Task: estimate the PET-OMat-S (machine-learned potential) result for TiW4 in I4/m.
Answer: frequency of the lowest Γ-point optical mode (negative values denote imaginary frequencies) 147.2 1/cm